Task: estimate the transition-state theory on PBEsol with r2SCAN+rVV10's prefactor result for a single W adatom at an A step (with a square microfacet) of Os(0001) (remark: the same calculation in r2SCAN+rVV10 missed its lab check on barriers).
Answer: single-path rate of terrace migration by hopping at 25 °C 0.62 s⁻¹, single-path rate of terrace migration by hopping at 100 °C 210 s⁻¹, single-path rate of terrace migration by hopping at 250 °C 170000 s⁻¹ and single-path rate of terrace migration by hopping at 400 °C 6.6e+06 s⁻¹

Q: What does detailed balance with unit sticking on rev-vdW-DF2 give for F adatom on Ir(100) (remark: this method missed its lab check on binding energies)?
A: The log10(k_d/s⁻¹) for desorption at 200 °C is -26.3, the log10(k_d/s⁻¹) for desorption at 300 °C is -19.2 and the log10(k_d/s⁻¹) for desorption at 400 °C is -14.2.

Q: What does r2SCAN on HSE06 geometries give for the C-Lu pair (C_{O}–Lu_{Hf}) in monoclinic hafnium(IV) oxide (space group P2_1/c) (charge 0, spin 1/2, on the O site with 3 Hf at a mean 2.08 Å, about C1 symmetry, nucleus: C with 1 O at 1.47 Å and 2 Hf at 2.14 to 2.22 Å, part of the defect and with the most spin)?
A: The net spin within the atom's Voronoi cell is 0.717 electrons.

Q: What does transition-state theory with Eckart tunneling on ωB97M-V//ωB97X-D3(BJ) give for the gas-phase reaction Ru(C2H5)Cp(CO)2 + SiH(OSiH3)3 → RuH(C2H5)(CO)2 + Si(OSiH3)3(cyclo[CHCHCHCHCH]) (second reactant: a molecular model of a hydride; surface modeled: silica) (remark: not checked against measurements)?
A: The log₁₀[k_∞(100 °C)/(cm³ molec⁻¹ s⁻¹)] is -42.8, the log₁₀[k_∞(200 °C)/(cm³ molec⁻¹ s⁻¹)] is -37.4, the log₁₀[k_∞(300 °C)/(cm³ molec⁻¹ s⁻¹)] is -33.8 and the log₁₀[k_∞(400 °C)/(cm³ molec⁻¹ s⁻¹)] is -31.2.

Task: estimate the r2SCAN meta-GGA result for a Zn atom (bonded to 4 O; 3.73 Å from the defect) at an O vacancy (charge +2; the missing O was bonded to 1 In and 2 Zn; nearest metals Zn at 2.1 Å, Zn at 2.1 Å, In at 2.5 Å, In at 3.4 Å and Zn at 3.5 Å) in amorphous In-Zn mixed oxide with a molar In-to-Zn ratio of 1:1 (remark: such values missed their lab check; a learned potential made the glass).
Answer: C_Q(⁶⁷Zn) 16.9 MHz and electric field gradient asymmetry parameter 0.83

Q: What does HSE06-D3(BJ)//r2SCAN+rVV10 give for the reaction WF6 → WF5* + F* (dissociative adsorption) on clean AlN(10-10) (lateral cell area of 0.93 nm²) (remark: r2SCAN+rVV10 missed its lab check on barriers; a lower path may exist)?
A: The activation energy from the adsorbed state is 0.01 eV and the transition state energy with respect to the isolated reactants is -4.00 eV.

Q: What does harmonic transition-state theory on optB88-vdW//rev-vdW-DF2 give for the reaction Ni(dmap)2* → Ni(dmap)* + dmap* on Ni/Si-terminated NiSi(111) precovered with 2.6 Si per nm² (1.54 nm² cell, dmap: 1-dimethylamino-2-propoxide) (remark: the same calculation in rev-vdW-DF2 missed its lab check on clean surfaces' barriers; the path may rise further; only an estimate, as no saddle converged; may be too fast, as any rise to the separated fragments isn't counted)?
A: The log10 of the forward rate constant in s⁻¹ at 200 °C is 10.8, the log10 of the forward rate constant in s⁻¹ at 300 °C is 11.1, the log10 of the forward rate constant in s⁻¹ at 400 °C is 11.2 and the log₁₀ of the surface reaction probability per collision from the gas phase at 300 °C is 0.0.

Q: What does ωB97M-V//ωB97X-D3(BJ) give for gaseous Co(C2H5)Cl2I (remark: spin-contaminated; a ground state's spin is unsure)?
A: The ground-state multiplicity is 2.

Q: What does r2SCAN meta-GGA give for a self-supporting film (orientation (110), thickness 3.11 nm) of copper dialuminide (space group I4/mcm) (29 atomic layers, Al termination on both faces, as-cut d_12 = 1.35 Å to the subsurface Al layer, ordered F overlayer on the top face, coverage 4.9 atoms nm⁻², T = 300 K, I ∥ [001], atomic-sphere projection)?
A: The fraction of the ballistic conductance carried by layer 24 from the top (Al) is 1.7 %, the fraction of the ballistic conductance carried by layer 25 from the top (Al) is 3.3 %, the fraction of the ballistic conductance carried by layer 26 from the top (Al) is 1.4 %, the fraction of the ballistic conductance carried by layer 27 from the top (Cu) is 7.9 %, the fraction of the ballistic conductance carried by layer 28 from the top (Al) is 1.4 % and the fraction of the ballistic conductance carried by layer 29 from the top (Al) is 3.3 %.

Q: What does ωB97M-V/C-PCM//B3LYP-D4 give for the aqueous cleavage of the Si-O bond of Si(OH)3-OH by water (helped by acetic acid) (3 added explicit waters, c(etchant) = 1 mol/L, along the associative path) (remark: this method missed its lab check)?
A: The Gibbs free energy of the reactant complex relative to the separated reactants at 25 °C is 15.3 kJ mol⁻¹, the ΔG(separated reactants → TS1) for Si-O formation with 2 H transfers at 25 °C is 75.0 kJ mol⁻¹, the G(adduct intermediate) − G(separated reactants) at 25 °C is 51.2 kJ mol⁻¹, the free energy of the second transition state (Si–O bond breaking) relative to the isolated reactants at 25 °C is 50.5 kJ mol⁻¹ and the Gibbs free energy change from the separated reactants to the product complex at 25 °C is 16.2 kJ mol⁻¹.

Q: What does HSE06-D3(BJ)//r2SCAN+rVV10 give for the reaction Al(CH3)3(g) + H* → Al(CH3)2* + CH4(g) (exchange with a surface group; the molecule's C atom bonds to the surface group's H atom, and the rest of the molecule stays on the surface) at a surface In atom on H-covered InN(0001) surface (3/4 ML H, 1.30 nm² supercell) (remark: not checked against measurements; a carrier lies partly on the slab's underside; a structure isn't fully relaxed; its electronic state is in doubt; other bonds change too; the product isn't quite the equation's)?
A: The overall reaction energy, from separated reactants to separated products is -1.49 eV and the energy of desorption of the gaseous product is 0.31 eV.

Q: What does detailed balance with unit sticking on r2SCAN+rVV10//rev-vdW-DF2 give for CH3CHNCH3 adsorbed on Co/Si-terminated CoSi2(110) (remark: the same calculation in rev-vdW-DF2 missed its lab check on binding energies)?
A: The log10(k_d/s⁻¹) for desorption at 200 °C is -1.1, the log10(k_d/s⁻¹) for desorption at 300 °C is 2.2 and the log10(k_d/s⁻¹) for desorption at 400 °C is 4.4.

Task: estimate the r2SCAN+rVV10//rev-vdW-DF2 result for the reaction AlH(N(CH3)2)* → AlH* + N(CH3)2* on Al/Cu-terminated η2-CuAl(001) (axes b < c < a) (remark: this method puts whole depositions too far uphill).
Answer: reaction energy E_rxn, non-interacting separate adsorbates 0.50 eV

Task: estimate the r2SCAN on HSE06 geometries result for the Li-Zn pair (Li_{Zn}–Zn_{Ga}) in indium gallium zinc oxide (space group P2/m) (Ga and Zn ordered in rows, charge +1, spin 3/2, about C1 symmetry, nucleus: Ga with 5 O at 1.87 to 2.14 Å, 1.91 Å from the atom with the most spin) (remark: the isotropic part lacks core polarization; in a test radical the isotropic part was over 25% off the all-electron value).
Answer: A_iso(⁶⁹Ga) -26.9 MHz and dipolar hyperfine coupling T(⁶⁹Ga) (A∥ = A_iso + 2T) -0.46 MHz

Task: estimate the LAK on r2SCAN geometries result for a Ga atom (bonded to 4 O; 3.51 Å from the defect) at an O vacancy (charge 0; the missing O was bonded to 2 Ga and 1 Zn; nearest metals Zn at 1.5 Å, Ga at 1.8 Å, Ga at 2.1 Å, Zn at 3.1 Å and Zn at 3.3 Å) in amorphous phase of In-Ga-Zn-O with 1:1:2 cation stoichiometry (remark: such values missed their lab check; a learned potential made the glass; includes a lasting rearrangement of the glass).
Answer: ⁷¹Ga quadrupolar coupling constant C_Q -21.6 MHz

Task: estimate the PBEsol on HSE06 geometries result for the Se-Sn pair (Se_{Si}–Sn_{Si}) in elemental silicon (charge +1, spin 1/2, about C3v symmetry, nucleus: Si with 4 Si at 2.36 Å, 5.81 Å from the atom with the most spin, mean of 6 alike) (remark: probably depends on the cell's size).
Answer: net spin within the atom's Voronoi cell 0.007 electrons